Mg3HgS4 [Cmmm], As substituting for S (next to 2 Hg and 4 Mg), 1 in 16; SevenNet-0+D3(BJ) (machine-learned potential); substitution energy 1.94 eV
IrSn4(100) surface [P4/nbm], 6.3 Å film; PBEsol; work function 4.18 eV
Ca2AgAuPb4 [P-4m2]; HISS (remark: doubtful: it includes the strain energy of another functional's geometry); energy of mixing from CaAgPb2 and CaAuPb2 in the P4/nmm structure -5.025 meV/atom
ZrNi12 [C2/m], Cu incorporated on the Ni sublattice (12-fold site), 1 in 24; HSE06 (remark: doubtful: it includes the strain energy of another functional's geometry); substitution energy 0.40 eV
Fe2Co5Ni4Pd [C2/m]; PET-OMat-S (machine-learned potential); formation energy -0.01 eV per atom
BaYPt2P2(11-20) surface [P-3m1], 4.1 Å film; r²SCAN; work function 3.38 eV
AuCu2Zn(110) surface [Pmm2], 8.7 Å film; r²SCAN; work function 4.87 eV
Cs2Rb2HgBi2 [R-3m], Sn substituting for Bi, 1 in 8; r²SCAN; lattice constant a 6.429 Å; lattice constant c 32.44 Å; mean distance from the doped site to its nearest neighbour 2.689 Å; change in volume per atom -0.015 %
full-Heusler Co2FeAl, Ir incorporated on the Co sublattice, 1 in 16; PET-OMat-S (machine-learned potential); substitution energy -0.22 eV
Ba2SnGe [Amm2]; MACE-MPA-0 (machine-learned potential); volume 36.7 Å³ per atom
Ba2Sr3Ga5Sn [P-6m2], Sb incorporated on the Sn sublattice, 1 in 4; PBEsol (remark: doubtful); density of states within about 0.4 eV of the Fermi level 0.347 states/eV per atom
Nb3N [Pnma], (100) surface, 8.2 Å film; HISS+SOC; density of states within about 0.2 eV of the Fermi level 0.353 states/eV per atom
Y2Co2Ga [P4/mbm]; r²SCAN; density of states within about 0.4 eV of the Fermi level 0.789 states/eV per atom; spin polarisation near the Fermi level -33.81 %; largest spin moment on one atom 1.416 μB
CrFePd5Pt [Amm2]; r²SCAN; density 11.86 g/cm³; mean distance to the nearest neighbour 2.712 Å; lattice constant a 3.885 Å; lattice constant b 7.764 Å; lattice constant c 7.750 Å; mean distance from Pt to its 12 nearest neighbours 2.742 Å
Ba3Se2Po(10-10) surface [P-3m1], 4.1 Å film; r²SCAN; ionization energy 3.63 eV
SnSi7C2 [Cm]; optB88-vdW; density of states within about 0.4 eV of the Fermi level 0.042 states/eV per atom